Q: What does MACE-MPA-0 (machine-learned potential) give for the (001) surface of baddeleyite-type TiO2 in P21/c (7.4 Å film)?
A: The surface energy is 0.43 J/m².
Experimentally, TiO2 (rutile, P42/mnm) has a mean surface energy of 2.2 J/m² (calorimetry).

Q: What does r²SCAN give for a B-on-C substitution (BC) in Ta₃C₂Si in P6₃/mmc (25% B)?
A: The density of states within about 0.4 eV of the Fermi level is 0.358 states/eV per atom.

Q: What does GGA-PBEsol give for PdAuSn₈ in C222 (remark: doubtful: it includes the strain energy of another functional's geometry)?
A: The energy of formation is -0.21 eV per atom.

Task: estimate the GGA-PBEsol result for an As-on-Si substitution (AsSi) (next to 4 Si) in GeSi₅ in Imm2 (10% As).
Answer: lattice constant a 3.888 Å, lattice constant b 11.57 Å, lattice constant c 5.506 Å, mean distance from the doped site to its 4 nearest neighbours 2.432 Å and change in volume per atom 0.424 %

Task: estimate the GFN1-xTB (tight binding) result for CuAu-ordered Ga2PAs in P-4m2.
Answer: elastic constant C44 41.31 GPa, Poisson's ratio (Hill average) 0.274, longitudinal speed of sound in a polycrystal 4.947 km/s, transverse speed of sound in a polycrystal 2.762 km/s and elastic Debye temperature 321.1 K

Task: estimate the WC result for a (010)-oriented Co₄HfZrSi₄ surface in C2/m (7.4 Å film) (remark: doubtful: it includes the strain energy of another functional's geometry).
Answer: surface energy 2.96 J/m²

Task: estimate the SevenNet-0 (machine-learned potential) result for Rb₂K₂OBr₂ in Imm2.
Answer: shear modulus (Hill average) 9.70 GPa, Young's modulus (Hill average) 24.67 GPa and Poisson's ratio (Hill average) 0.271

Task: estimate the revPBE result for fluorite-type NiSi₂.
Answer: density of states within about 0.2 eV of the Fermi level 0.299 states/eV per atom and mean Fermi velocity 6.956 10⁵ m/s